HfN (hafnium nitride) (Fm-3m), vanadium diffusion via vacancies, occupying the Hf lattice site, associated with a missing Hf atom
functional: optB86b-vdW on r²SCAN geometries
magnetic moment of V at the transition state: 0 μ_B

single TaOF2 sheet adopting the NbOI2 crystal structure, optimized from a polar starting geometry
functional: r²SCAN+rVV10
remark: this method missed its lab check; it has no polar well; another form is lower than the polar one
ferroelectric displacement of the metal cations along the M–O chain axis: 0.000 Å

the reaction MoF6* → MoF5* + F* on Si-terminated tetragonal MoSi2(112) precovered with 3.2 N(CH3)2 per nm², 1.24 nm² cell
functional: harmonic transition-state theory on rev-vdW-DF2
remark: this method missed its lab check on clean surfaces' barriers; the saddle is mainly another motion than the bond's breaking; may be too fast, as any rise to the separated fragments isn't counted
log10 of the forward rate constant in s⁻¹ at 200 °C: 7.0
log10 of the forward rate constant in s⁻¹ at 300 °C: 7.9
log10 of the forward rate constant in s⁻¹ at 400 °C: 8.6

zinc blende GaAs, defect pair of a C-for-As substitution and a Ga monovacancy, overall spin moment 0 μB when the defect charge is 0, 1 μB when it is -1, metastable arrangement when it is -1
functional: HISS
remark: the same atoms are lower as another defect; the pair isn't bound at some charges
configuration coordinate displacement ΔQ for the 0/-1 transition: 5.02 amu^½ Å
largest atomic displacement between the 0 and -1 charge states: 0.56 Å

c-BN:Si (F-43m) with Si_N on 3.12% of N sites, 2.7×10²¹ cm⁻³, neutral dopants in a periodic supercell, lattice constants fixed at the undoped r2SCAN values, 3m site symmetry, without SOC
functional: TASK on r²SCAN geometries
remark: not checked against measurements; another form is close in energy, and other methods may prefer it
Si contribution to the conduction band minimum: 4.3 %
difference in conduction band edge energy between spin channels (minority minus majority): 0.056 eV

hexagonal GaN, defect pair of a B-for-Ga substitution and Li at an interstitial site, charge +1, Cs symmetry, local vibrational mode: the 2nd highest of 9
functional: HSE06 at r²SCAN's lattice
remark: may lie within the host's longitudinal optical band
mode frequency (harmonic): 782 cm-1

Sc-Al compound ScAl (Pm-3m), suspended (110)-oriented film, 4.06 nm in thickness,, 17-layer slab at 300 K, current in the [001] direction, from site projections within atomic spheres
functional: DFT (r2SCAN)
relative contribution of atomic layer 1 from the top (aluminum and scandium) to the ballistic conductance: 6.9 %
relative contribution of atomic layer 2 from the top (aluminum and scandium) to the ballistic conductance: 7.3 %
relative contribution of atomic layer 3 from the top (aluminum and scandium) to the ballistic conductance: 5.6 %
relative contribution of atomic layer 4 from the top (aluminum and scandium) to the ballistic conductance: 4.6 %
relative contribution of atomic layer 5 from the top (aluminum and scandium) to the ballistic conductance: 5.4 %
relative contribution of atomic layer 6 from the top (aluminum and scandium) to the ballistic conductance: 5.6 %

amorphous indium-zinc oxide (5:1 In:Zn), O atom (neighbours Zn at 2.07 Å (which has 4 O), In at 2.20 Å (5 O), In at 2.21 Å (6 O), In at 2.27 Å (5 O)), defect-free, melt-quenched sample 3, broadened by 1 eV, energy scale aligned to the experimental peak of ZnO
functional: LAK with a full core hole on r²SCAN geometries
remark: not checked against measurements; a learned potential made the glass
O K-edge XANES peak height (absolute cross section, peak 1 of 3): 1.18 Mb
maximum cross-section σ_max of O K-edge absorption peak 2 of 3: 0.82 Mb
peak absorption cross section σ_peak at the oxygen K edge (3rd peak out of 3): 0.68 Mb

surface reaction RuH2(PF3)4_ads → RuH(PF3)4_ads + H_ads on Ru(0001) with 5.7 × 10¹⁴ cm⁻² of preadsorbed CO, surface cell area 1.59 nm²
functional: r²SCAN+rVV10//rev-vdW-DF2
remark: the same calculation in rev-vdW-DF2 missed its lab check on clean surfaces' barriers
transition-state energy referenced to the vapour-phase reactant: -2.42 eV

unsupported (001) nanosheet comprising 6 cationic layers of m-ZrO2 (P21/c), (2×1) supercell, clean surfaces, 2 N_O + 1 V_O per 54 Å², dopants in the outermost cation layer
functional: r²SCAN+rVV10
remark: not checked against measurements
N dopant formation energy with NH3 as the source and H2O as the sink: 2.673 eV per N
vacuum-level offset of the doped film minus that of the undoped film (dopant-side face relative to the opposite face): -0.71 eV

the reaction SiH(CH3)3* → SiH(CH3)2* + CH3* on Ir(111) precovered with 3.1 acac per nm², 1.61 nm² cell, acac: acetylacetonate
functional: harmonic transition-state theory on r²SCAN+rVV10//rev-vdW-DF2
remark: the same calculation in rev-vdW-DF2 missed its lab check on clean surfaces' barriers; the layer has a lower arrangement that the search missed; the layer rearranges into a lower form than its reference; the search may have missed a lower arrangement of the layer; the barrier may be too low, as DFT didn't follow the whole path; may be too fast, as any rise to the separated fragments isn't counted
log10 of the forward rate constant in s⁻¹ at 200 °C: -15.9
log10 of the forward rate constant in s⁻¹ at 300 °C: -11.1
log10 of the forward rate constant in s⁻¹ at 400 °C: -7.7
log10 of the reactive sticking coefficient at 300 °C, neglecting site blocking by the layer: -23.9

H-terminated 2×1 surface of 3C-SiC(001), neutral N atom on Si's site, 1.52 nm² surface cell
functional: HSE06-D3(BJ)//r²SCAN+rVV10
remark: r2SCAN+rVV10 missed its lab check; includes a rearrangement of the surface; the dopant has lost some of that site's bonds
segregation energy to the 3rd atomic layer from the 9th, between the dimer rows (negative = energetically favored): 0.15 eV
E_seg, 9th → 3rd layer, under a dimer row (negative if favorable): -0.80 eV